Simulation summary

- Ag3 Co4 Ni1 [R-3m]: DFT (r2SCAN) density 9.571 g/cc, ⟨d<sub>NN</sub>⟩ 2.665 Å, cell length a 5.335 Å, lattice parameter c 13.05 Å, avg. NN distance at the Ag site (12 neighbors) 2.666 Å
- Fe6ZnGe [P4/mmm]: DFT (r2SCAN) density 8.174 g/cc, ⟨d<sub>NN</sub>⟩ 2.567 Å, cell length a 3.640 Å, lattice parameter c 7.253 Å, avg. NN distance at the Zn site (12 neighbors) 2.568 Å
- WTi2S6 [P-6m2]: r2SCAN+D3(BJ) density 4.552 g/cc, ⟨d<sub>NN</sub>⟩ 2.418 Å, cell length a 3.267 Å, lattice parameter c 18.63 Å, avg. NN distance at the Ti site (6 neighbors) 2.416 Å
- Ni2Co3Ru5 [Amm2], Amm2 order with 40% unlike pairs: DFT (PBEsol) density 11.15 g/cc, ⟨d<sub>NN</sub>⟩ 2.504 Å, cell length a 3.664 Å, lattice parameter b 3.663 Å, lattice parameter c 17.75 Å
- Sc4PSeS2 [Imma], Imma order with 46% unlike pairs: DFT (r2SCAN) density 3.920 g/cc, ⟨d<sub>NN</sub>⟩ 2.616 Å, cell length a 7.506 Å, lattice parameter b 7.513 Å, lattice parameter c 10.63 Å
- Al4 Ge1 S10 Zr1 [Amm2]: DFT (r2SCAN) density 2.971 g/cc, ⟨d<sub>NN</sub>⟩ 2.372 Å, cell length a 11.70 Å, lattice parameter b 4.777 Å, lattice parameter c 11.84 Å, mean distance between the S site and its first-shell neighbors 2.448 Å
- Ag1 Al4 Co2 Ru1 [I4/mmm]: DFT (r2SCAN) density 7.029 g/cc, ⟨d<sub>NN</sub>⟩ 2.480 Å, cell length a 4.006 Å, lattice parameter c 12.80 Å, avg. NN distance at the Ag site (8 neighbors) 2.668 Å
- As1 Co1 Rh2 [I4/mmm]: DFT (PBEsol) density 10.91 g/cc, ⟨d<sub>NN</sub>⟩ 2.598 Å, cell length a 3.850 Å, lattice parameter c 6.976 Å, avg. NN distance at the As site (12 neighbors) 2.639 Å
- Co4 Cu1 Se8 [F-43m], +2.4% uniaxial strain along [001]: DFT (r2SCAN) density 6.372 g/cc, ⟨d<sub>NN</sub>⟩ 2.346 Å, shortest bond length from Cu to its first coordination sphere 2.344 Å, longest Cu bond length in the first coordination shell 2.344 Å, average strain perpendicular to the loading direction -0.817 %
- Pd1 Rb2 S2 [Cmc2<sub>1</sub>]: DFT (PBEsol) density 4.282 g/cc, ⟨d<sub>NN</sub>⟩ 2.731 Å, cell length a 3.643 Å, lattice parameter b 11.96 Å, lattice parameter c 12.16 Å, mean distance between the Rb site and its first-shell neighbors 3.399 Å
- C1 In1 Y2 [P6<sub>3</sub>/mmc]: DFT (r2SCAN) density 5.503 g/cc, ⟨d<sub>NN</sub>⟩ 2.720 Å, cell length a 3.612 Å, lattice parameter c 16.27 Å, avg. NN distance at the In site (12 neighbors) 3.518 Å
- Mg1 S1 Se1 Sr1 [R3m]: DFT (PBEsol) density 3.984 g/cc, ⟨d<sub>NN</sub>⟩ 2.779 Å, cell length a 4.038 Å, lattice parameter c 19.74 Å, avg. NN distance at the Mg site (6 neighbors) 2.734 Å
- Co1 Ge2 V5 [P-4m2]: DFT (r2SCAN) density 7.444 g/cc, ⟨d<sub>NN</sub>⟩ 2.405 Å, cell length a 4.672 Å, lattice parameter c 4.689 Å, avg. NN distance at the Ge site (12 neighbors) 2.615 Å
- Co1 Mn1 V6 [Cmmm], Cmmm order: DFT (r2SCAN) density 7.120 g/cc, ⟨d<sub>NN</sub>⟩ 2.504 Å, cell length a 5.806 Å, lattice parameter b 17.41 Å, lattice parameter c 5.806 Å
- Ag2 Cd1 Se3 Sn1 Te1 [Amm2]: DFT (r2SCAN) density 5.688 g/cc, ⟨d<sub>NN</sub>⟩ 2.607 Å, cell length a 8.610 Å, lattice parameter b 8.791 Å, lattice parameter c 12.52 Å
- Pb1 Ta2 [I4/mmm]: DFT (r2SCAN) density 15.94 g/cc, ⟨d<sub>NN</sub>⟩ 2.911 Å, cell length a 3.578 Å, lattice parameter c 9.263 Å, avg. NN distance at the Pb site (10 neighbors) 3.010 Å